compound & system & method & remark & formation energy with respect to the stoichiometric interface and N2 at 0 K, without corrections [eV per N added] \\
\hline
a shorted capacitor of wurtzite Al0.67Sc0.33N (0001) between Pt(111) electrodes & 8 cation planes thick, ordered alloy with zigzag chains of the rarer cation, fcc Pt strained to fit the film, abrupt single-domain model, with 1/3 N added for each outermost cation at its top interface, polarized toward the top interface & PBEsol with a finer k-mesh on r2SCAN+rVV10 geometries & not checked against measurements; includes any change in the interface's reconstruction & 0.18 \\